Computed values

Formula  Symmetry  Case  Method  Density of states within about 0.2 eV of the Fermi level [states/eV per atom]
CuSn3O4  P4mm, #99  +1.6% isotropic strain within the (001) plane  r2SCAN+rVV10  0.208